{"formula": "In4Ga2As3Sb3", "sg": "P1", "case": "neutral Ga on the Sb site (Ga_Sb) (next to 1 Ga and 3 In), 36-site supercell, all Δμ = 0 relative to the elemental phases", "xc": "r2SCAN", "remark": "doubtful", "formation energy [eV]": 1.3}
{"formula": "SnGe11", "sg": "C222", "case": "neutral Ge interstitial, 24-atom cell, Sn-rich", "xc": "vdW-DF3-opt2", "remark": "doubtful: it includes the strain energy of another functional's geometry", "formation energy [eV]": 3.1}
{"formula": "Pb2CdS3", "sg": "P-3m1", "case": "neutral Cd vacancy (V_Cd), 24-site supercell, all Δμ = 0 relative to the elemental phases", "xc": "r2SCAN", "formation energy [eV]": 2.6}
{"formula": "Nb6RhAu", "sg": "Pm-3", "case": "neutral Rh on the Au site (Rh_Au), 32-site supercell, all Δμ = 0 relative to the elemental phases", "xc": "BEEF-vdW", "remark": "doubtful: it includes the strain energy of another functional's geometry", "formation energy [eV]": -0.8}
{"formula": "LaPt3Cu2", "sg": "P6/mmm", "case": "neutral La-on-Cu antisite, 36-atom cell, from the pure elements", "xc": "r2SCAN", "remark": "doubtful", "formation energy [eV]": 0.8}
{"formula": "AlB2-type ScZn2", "case": "neutral Zn vacancy (V_Zn), 36-site supercell, μ_Sc at the Sc-rich limit", "xc": "MACE-MPA-0 (machine-learned potential)", "formation energy [eV]": 1.1}
{"formula": "LaIrGe2Si", "sg": "I4mm", "case": "neutral Ge-on-Si antisite, 25-atom cell, from the pure elements", "xc": "PET-OMat-S (machine-learned potential)", "formation energy [eV]": 0.2}
{"formula": "Ti6CuAl5", "sg": "Cmmm", "case": "neutral Ti vacancy (V_Ti) (next to 6 Al, 2 Cu and 4 Ti), 36-site supercell, all Δμ = 0 relative to the elemental phases", "xc": "HSE06", "remark": "doubtful: it includes the strain energy of another functional's geometry", "formation energy [eV]": 2.1}